DFT results

amorphous SiO2 film surface with an areal OH density of 4.1/nm², reaction O-H* + NiCp2 → O-Ni(C5H5)* + CpH (NiCp2 = bis(cyclopentadienyl)nickel) at a full inhibitor layer of (dimethylamino)trimethylsilane (bound by SiMe3(NMe2) + H* → SiC3H9* + C2H7N; 2.8 per nm²), less one molecule per cell,, lateral cell area: 1.45 nm² by r2SCAN+rVV10 (remark: one patch of a glass that a learned potential made; the slab has a lower form) → QTAIM charge of the reacting O atom at the transition state -1.47 e, QTAIM charge of the reacting H atom at the transition state 0.40 e, QTAIM charge of the reacting Ni atom at the transition state 0.94 e, QTAIM charge of the reacting C atom at the transition state -0.19 e
amorphous HfO2 film surface with an areal OH density of 6.7/nm², reaction HfCl4 → HfCl3* + Cl* at a full inhibitor layer of methanethiol (bound by MeSH + OH* → CH3S* + H2O; 3.3 per nm²), less one molecule per cell,, lateral cell area: 1.19 nm² by r2SCAN+rVV10 (remark: one patch of a glass that a learned potential made) → QTAIM charge of the reacting O atom at the transition state -1.41 e, QTAIM charge of the reacting Cl atom at the transition state -0.74 e